PBEsol+DMFT predicts that a film, in (001) orientation, of Fe3Co4 (approximately 10 Å thick, {100} in cubic notation, with palladium replacing the outermost cobalt) has a calculated band gap of 0.0 eV.